First-principles data

At the r²SCAN level, CaEu₄O₅ [I4/m, tetragonal] shows a volume of 16 Å³/atom.
According to r²SCAN, Ca4CeN4 [C2/m] has a density of 3.69 g/cm³, an energy above competing phases of 40 meV/atom and a cohesive energy of 4.66 eV/atom.